DFT results

[GGA-PBE] NbSiC2 in P3m1: a = 3.222 angstrom, c-axis length = 16.53 angstrom, density ρ = 4.861 g/cm3, average nearest-neighbor distance = 1.969 angstrom, min. C–1NN distance = 1.900 angstrom, longest C–neighbour distance in the first coordination sphere = 2.165 angstrom
[optB88-vdW] VBiO2Se2 in Cmmm (remark: doubtful: it includes the strain energy of another functional's geometry): heat of formation = -1.09 eV per atom
[PET-OMAD-S (machine-learned potential)] Na3BrI2 in P-3m1: atomic volume = 30.6 Å^3/atom
[GGA-PBE] AlGa3InN5 in Cm, +2% [100] uniaxial strain: strain energy = 4.369 meV/atom, uniaxial stress σ (positive in tension) = 5.808 GPa
[EAM (force field)] Al2Cu4Ni in R3m, under biaxial strain of +1.5% in the (0001) plane (remark: doubtful: it relaxed to a cell whose proportions differ from the given one's by over 8%): strain energy = 2.369 meV/atom, mean in-plane stress σ_∥ (positive = tensile) = 1.879 GPa
[GGA-PBEsol] CoAgAl in I4mm: frequency of the lowest Γ-point optical mode (negative values denote imaginary frequencies) = 139.1 cm^-1
[PET-OMAD-S (machine-learned potential)] Ge2HfZrO6 in R3m, 6 GPa: atomic volume = 13.3 Å^3/atom
[GGA-PBE] InScN2 in P4/mmm: electron effective mass m* = 0.09 m0